First-principles data

Compound, System, Method, "Lowest unoccupied level of the slab (after the step, with any gaseous product gone, relative to vacuum) [eV]"
"hydroxylated α-cristobalite SiO₂(101) (single silanols, 4.9 OH/nm²)", "reaction O-B(OiPr)2* + H2O → O-B(OH)(OiPr)* + iPrOH (co-reactant's ligand exchange; following O-H* + B(OiPr)3 → O-B(OiPr)2* + iPrOH; the grafted B is bonded to one O of the surface), periodic cell with a 1.63 nm² cross section", HSE06-D3(BJ)//r²SCAN+rVV10, -1.42